Calculated properties

1. interface between CoSi2 and Si(110), with Au segregation: DFT-r2SCAN interface energy 1.01 J/m²
2. β-YF3-type YF3(111) covered by Ta(110): r2SCAN+rVV10 with HSE06 band edges electron barrier 3.48 eV
3. α-W(110) deposited on orthorhombic Si2N2O(110): r2SCAN+rVV10 with HSE06 band edges (remark: this method failed a lab check: a barrier's change between two metals on one substrate) electron barrier 3.57 eV, hole barrier 3.08 eV
4. P63/mcm Zr5Al3C(0001) on F-43m GaSb(111)A: r2SCAN+rVV10 with HSE06 band edges (remark: this method failed a lab check: a barrier's change between two metals on one substrate) electron barrier 0.33 eV, hole barrier 0.29 eV
5. Pnma TiSi(001) on R-3m SnSb2Te4(0001): r2SCAN+rVV10 (remark: this method failed a lab check: work of separation) work of separation 0.86 J/m²
6. a-SiO2/mostly crystalline HfO2 interface with a 75/25 Al/Ca mixed-oxide layer: DFT-r2SCAN (remark: a learned potential made the glass) threshold shift -0.211 V, added thickness 1.964 Å, energy per cation from its crystalline oxide 0.080 eV
7. a-Mg0.9P0.1O1.15/Si interface: dielectric-dependent PBE0 (remark: a learned potential made the glass; this method failed its lab check) theoretical insulator gap 6.278 eV
8. interface between Ni3Ge and O-terminated diamond(110): DFT-r2SCAN interface energy 1.76 J/m²
9. Ru(0001) on YF3(111) (β-YF3 structure): r2SCAN+rVV10 (remark: this method failed a lab check: a work of adhesion's change between two substrates) work of separation 0.78 J/m², work of adhesion (at most twice the metal's surface energy) 0.78 J/m², contact angle 140 degrees
10. WC-type MoP(0001) deposited on tetragonal BaSrTi2O6(100) [perovskite (110)]: r2SCAN+rVV10 with HSE06 band edges (remark: this method failed a lab check: a barrier's change between two metals on one substrate) electron barrier 0.09 eV, hole barrier 3.22 eV
11. β-Mo2N(101) on top of cubic ScPtSb(110): r2SCAN+rVV10 shortest distance across 2.47 Å, interface dipole -0.46 eV
12. Ca on ZnTe(001): DFT-r2SCAN interface energy -3.66 J/m²
13. MoSTe/WTeSe vdW heterojunction: r2SCAN+rVV10 with HSE06 band edges electron barrier from the lower sheet into the upper 0.588 eV
14. ZrO2(111) (baddeleyite type) covered by Nb(110): r2SCAN+rVV10 with HSE06 band edges electron barrier 1.11 eV
15. hexagonal Ti(0001) on top of tetragonal InGaAs2(100) [zincblende (110)]: r2SCAN+rVV10 (remark: this method failed a lab check: work of separation) work of separation 2.70 J/m²
16. interface between V3Sb and Ga2AsSb(001): r2SCAN with HSE06 band edges (remark: this method failed its lab check) electron barrier 0.19 eV, hole barrier 0.22 eV